DFT (r2SCAN) predicts that TaRu3 in P-6m2 has a R at λ = 450 nm of 73 %, a R at λ = 550 nm of 70 %, a R at λ = 633 nm of 68 % and a R at λ = 650 nm of 68 %.
DFT (r2SCAN) gives hexagonal Hf3Rh2CuAl3 in P-62m, no. 189 a R at λ = 450 nm of 54 %, a R at λ = 550 nm of 55 %, a R at λ = 633 nm of 56 % and a R at λ = 650 nm of 58 %.
DFT (r2SCAN) predicts that hexagonal Y3Mg3CuGa2 in P-62m, no. 189 has a R at λ = 450 nm of 56 %, a R at λ = 550 nm of 63 %, a R at λ = 633 nm of 58 % and a R at λ = 650 nm of 59 %.
DFT (r2SCAN) gives cubic RuIrCuSi in F-43m, no. 216 a R at λ = 450 nm of 50 %, a R at λ = 550 nm of 44 %, a R at λ = 633 nm of 45 % and a R at λ = 650 nm of 46 %.
r2SCAN+rVV10 gives orthorhombic CsBa2SnS4 in Cmcm, no. 63 a R at λ = 450 nm of 15 %, a R at λ = 550 nm of 12 %, a R at λ = 633 nm of 11 % and a R at λ = 650 nm of 11 %.
DFT (r2SCAN) gives CrMnIr2 in P4/mmm a R at λ = 450 nm of 66 %, a R at λ = 550 nm of 62 %, a R at λ = 633 nm of 59 % and a R at λ = 650 nm of 59 %.
DFT (r2SCAN) gives orthorhombic Ti2GeSi in Amm2, no. 38 a R at λ = 450 nm of 43 %, a R at λ = 550 nm of 50 %, a R at λ = 633 nm of 52 % and a R at λ = 650 nm of 53 %.
DFT (r2SCAN) gives hexagonal ZrRhGa in P63/mmc, no. 194 a R at λ = 450 nm of 48 %, a R at λ = 550 nm of 52 %, a R at λ = 633 nm of 52 % and a R at λ = 650 nm of 54 %.
DFT (r2SCAN) predicts that tetragonal ScNiC in P42/mmc, no. 131 has a R at λ = 450 nm of 46 %, a R at λ = 550 nm of 45 %, a R at λ = 633 nm of 49 % and a R at λ = 650 nm of 50 %.
DFT (r2SCAN) gives orthorhombic Pd3Cu2Ag3 in Immm, no. 71 a R at λ = 450 nm of 53 %, a R at λ = 550 nm of 58 %, a R at λ = 633 nm of 61 % and a R at λ = 650 nm of 62 %.
DFT (r2SCAN) predicts that monoclinic Hf2CuP in P21/m, no. 11 has a R at λ = 450 nm of 42 %, a R at λ = 550 nm of 41 %, a R at λ = 633 nm of 42 % and a R at λ = 650 nm of 43 %.
r2SCAN+rVV10 gives monoclinic Zr2Te3 in P21/m, no. 11 a R at λ = 450 nm of 38 %, a R at λ = 550 nm of 34 %, a R at λ = 633 nm of 34 % and a R at λ = 650 nm of 35 %.
DFT (r2SCAN) predicts that trigonal Li7In2 in P-3m1, no. 164 has a R at λ = 450 nm of 28 %, a R at λ = 550 nm of 73 %, a R at λ = 633 nm of 81 % and a R at λ = 650 nm of 82 %.
DFT (r2SCAN) predicts that SrRhPdSn2 in P4/nmm has a R at λ = 450 nm of 50 %, a R at λ = 550 nm of 60 %, a R at λ = 633 nm of 64 % and a R at λ = 650 nm of 64 %.
DFT (r2SCAN) gives hexagonal Mg10Ag3Ga3 in P-62m, no. 189 a R at λ = 450 nm of 81 %, a R at λ = 550 nm of 79 %, a R at λ = 633 nm of 80 % and a R at λ = 650 nm of 80 %.
r2SCAN+rVV10 predicts that orthorhombic NbTe3 in Cmcm, no. 63 has a R at λ = 450 nm of 48 %, a R at λ = 550 nm of 48 %, a R at λ = 633 nm of 45 % and a R at λ = 650 nm of 44 %.
DFT (r2SCAN) gives rhombohedral Cu2Sb3 in R-3c, no. 167 a R at λ = 450 nm of 76 %, a R at λ = 550 nm of 80 %, a R at λ = 633 nm of 81 % and a R at λ = 650 nm of 81 %.
DFT (r2SCAN) predicts that Sc5Ni4Zn in P4/mmm has a R at λ = 450 nm of 37 %, a R at λ = 550 nm of 33 %, a R at λ = 633 nm of 36 % and a R at λ = 650 nm of 38 %.
DFT (r2SCAN) predicts that tetragonal TbIrSi3 in I4mm, no. 107 has a R at λ = 450 nm of 54 %, a R at λ = 550 nm of 53 %, a R at λ = 633 nm of 56 % and a R at λ = 650 nm of 56 %.
DFT (r2SCAN) predicts that orthorhombic Mo2CoB2 in Immm, no. 71 has a R at λ = 450 nm of 53 %, a R at λ = 550 nm of 56 %, a R at λ = 633 nm of 58 % and a R at λ = 650 nm of 58 %.
DFT (r2SCAN) predicts that LaMn4P12 in Im-3 has a R at λ = 450 nm of 48 %, a R at λ = 550 nm of 48 %, a R at λ = 633 nm of 43 % and a R at λ = 650 nm of 43 %.
DFT (r2SCAN) gives NbFe2Ni in P4/mmm a R at λ = 450 nm of 60 %, a R at λ = 550 nm of 63 %, a R at λ = 633 nm of 60 % and a R at λ = 650 nm of 59 %.
r2SCAN+rVV10 predicts that rhombohedral Sr2NiGe in R3m, no. 160 has a R at λ = 450 nm of 45 %, a R at λ = 550 nm of 36 %, a R at λ = 633 nm of 57 % and a R at λ = 650 nm of 60 %.
r2SCAN+rVV10 gives tetragonal Ag3SiTe4 in I-42m, no. 121 a R at λ = 450 nm of 25 %, a R at λ = 550 nm of 24 %, a R at λ = 633 nm of 25 % and a R at λ = 650 nm of 25 %.